Simulation summary

DFT-r2SCAN gives C on O's site next to N on O's site in α-Al2O3 (space group R-3c) (charge +3) an Al Bader charge (one atom, 1.9 Å from the defect center) of 2.48 e, an O Bader charge (one atom, 1.9 Å from the defect center) of -1.41 e, a mean Bader charge on 2 Al atoms at 2.4 Å from the defect centre of 2.48 e, an O Bader charge (one atom, 2.4 Å from the defect center) of -1.65 e, a mean Bader charge on 2 O atoms at 2.5 Å from the defect centre of -1.67 e and a mean Bader charge on 2 Al atoms at 2.6 Å from the defect centre of 2.50 e.